Crystal; Symmetry; Theory; Shear modulus [GPa]; Young's modulus [GPa]
orthorhombic CaHf4N6; Cmcm, orthorhombic; DFT (PBEsol); 114; 287
monoclinic GaP6N11; Cm, monoclinic; r2SCAN+rVV10; 130; 316